Simulation summary

| compound | symmetry | system | observed | theory | remark | result |
|---|---|---|---|---|---|---|
| (30-31) Co surface | P6_3/mmc, no. 194 | miscut from (10-10), no reconstruction, short first interlayer spacing on the terrace, second-lowest-energy step-edge termination (PBEsol), minimum coordination number 6 at Co | Co (phase not stated): mean surface energy 2.282 J/m² (high temperature, printed temperature unit doubtful) | LDA on rescaled PBEsol geometries | not checked against measurements | surface energy γ 3.31 J/m^2 |
| unsupported (001) nanosheet comprising 6 cationic layers of t-Hf0.5Zr0.5O2 (P42/nmc) | - | Miller indices referred to a 3.6 × 3.6 × 5.2 Å cell, alternating Hf and Zr planes, 2 O adsorbed as peroxide per 26 Å² cell on each surface | - | r²SCAN on r²SCAN+rVV10 geometries | not checked against measurements; it may have no barrier to the lower form; only metastable | surface energy γ (mean of both faces, relative to the crystal and free O2 at 0 K) 1.93 J/m^2; relative energy (references: bulk monoclinic P21/c and free O2, 0 K) 629.0 meV per cation; magnitude of the vacuum potential step across the slab 0.00 eV |
| free-standing ZrO2 slab (parent phase: non-polar orthorhombic Pbcn, orientation: (010), cation layers: 6) | - | top and bottom surfaces each with 2 H2O added per 26 Å², Miller indices of the 5.0 × 5.6 × 5.2 Å cell | - | PBEsol on r²SCAN+rVV10 geometries | the same calculation in r2SCAN+rVV10 missed its lab check; the Pbcn crystal isn't quite a minimum; it may have no barrier to the lower form; only metastable | surface energy γ (mean of both faces, relative to the crystal and free H2O at 0 K) -0.14 J/m^2 |
| free-standing HfO2 slab (parent phase: non-polar orthorhombic Pbcn, orientation: (100), cation layers: 6) | - | indexing cell 4.9 × 5.7 × 5.2 Å, biaxial strain: -1.5%, adsorbates: none | - | LDA on r²SCAN+rVV10 geometries | not checked against measurements; it may have no barrier to the lower form; only metastable | surface energy γ (mean of both faces, relative to the equally strained crystal) 2.26 J/m^2; energy relative to the unstrained bulk monoclinic (P21/c) phase 860.4 meV per cation; magnitude of the vacuum potential step across the slab 0.00 eV |